Compound & Symmetry & Functional & Largest atomic magnetic moment [Bohr magnetons] & Saturation magnetisation μ_0M_s [T] & Energetic preference for ferromagnetism over the lowest-lying alternative ordering [meV per magnetic atom] & experiment \\
\hline
O$_5$RuSi & P2 & r²SCAN+U & 1.32 & 0.00 & -251 & - \\
rutile MnF2 & P42/mnm & r²SCAN+U & 4.26 & 0.00 & -18 & ordered moment = 5 μB (rutile, for Mn) \\